Computed values

Compound  Case  Method  Remark  Result
AlMe3 adsorbed on α-cristobalite SiO2(101) with 2.4 OSiMe3 and 2.4 OH per nm²  associative (non-dissociative) adsorption at 0.61 nm⁻²  HSE06-D3//r²SCAN+rVV10  not checked against measurements; distant slab atoms move, so it may depend on the cell's size; one of several forms of this termination  binding energy relative to ½ Al2Me6(g) (negative = more stable than the free dimer) -0.44 eV
clean GaN(10-10)  reaction GaH(g) → GaH* (adsorption of a growth species), 1.32 nm² cell  r²SCAN+rVV10  not checked against measurements  ΔE_ads (negative when energetically favorable) -2.64 eV